When TaVNi in No. 74 is calculated with DFT (r2SCAN), the minimum V–V interatomic distance is 2.39 Å, the minimum V–Ni interatomic distance is 2.45 Å and the minimum Ta–Ni interatomic distance is 2.82 Å. When Sr$_{2}$Pt$_{3}$Zn$_{4}$ in No. 64 is calculated with DFT (r2SCAN), the imaginary dielectric function ε$_{2}$ (interband only) at 0.5 eV is 76, the imaginary dielectric function ε$_{2}$ (interband only) at 0.75 eV is 50, the imaginary dielectric function ε$_{2}$ (interband only) at 1 eV is 33, the imaginary dielectric function ε$_{2}$ (interband only) at 1.25 eV is 22, the imaginary dielectric function ε$_{2}$ (interband only) at 1.5 eV is 20 and the imaginary dielectric function ε$_{2}$ (interband only) at 2 eV is 15. We ran DFT (r2SCAN) on V$_{2}$NiPd in No. 123 and found that its C$_{11}$ is 219 GPa, its C$_{12}$ is 169 GPa, its C$_{13}$ is 142 GPa, its C$_{33}$ is 336 GPa, its C$_{44}$ is 129 GPa and its C$_{66}$ is 152 GPa. When ScTiS$_{3}$ in No. 12 is calculated with DFT (r2SCAN), the magnitude of the Ti quadrupole coupling constant is 13.7 MHz and the highest NQR transition frequency for Ti is 2.66 MHz.